wurtzite AlN, H_i-Ca_Al complex, charge -1, spin 1/2, about Cs symmetry, nucleus: H with 3 Al at 2.00 to 2.10 Å, 4 N at 2.13 to 2.29 Å and 1 Ca at 2.27 Å, part of the defect and with the most spin | HSE06 (remark: this charge is never the stable one) | principal ¹H hyperfine value (smallest in size): 1063 MHz | principal ¹H hyperfine value (middle in size): 1065 MHz | principal ¹H hyperfine value (largest in size): 1071 MHz
rutile (TiO2), H_i-Al_Ti complex, charge +1, spin 1/2, about C1 symmetry, nucleus: H with 1 O at 0.98 Å, part of the defect, 2.89 Å from the atom with the most spin | HSE06 | principal ¹H hyperfine value (smallest in size): -2.42 MHz | principal ¹H hyperfine value (middle in size): -2.48 MHz | principal ¹H hyperfine value (largest in size): 5.61 MHz
θ-Al2O3, H_i-H_i complex, charge +1, spin 1/2, about C1 symmetry, nucleus: H with 1 O at 1.55 Å, part of the defect and with the most spin | HSE06 (remark: this charge is never the stable one) | principal ¹H hyperfine value (smallest in size): 973 MHz | principal ¹H hyperfine value (middle in size): 987 MHz | principal ¹H hyperfine value (largest in size): 1003 MHz